Task: estimate the harmonic transition-state theory on rev-vdW-DF2 result for the reaction C6H6* → cyclo[CCHCHCHCHCH]* + H* on Ru/Si-terminated CsCl-type RuSi(110) (remark: this method missed its lab check on barriers; the barrier may be too low, as DFT didn't follow the whole path).
Answer: log10 of the forward rate constant in s⁻¹ (200 °C) 3.2, log10 of the forward rate constant in s⁻¹ (300 °C) 5.1, log10 of the forward rate constant in s⁻¹ (400 °C) 6.4, log10 of the backward rate constant in s⁻¹ (300 °C, per site at unit coverages) 6.7 and log10 of the reaction probability per collision from the gas (300 °C) -5.5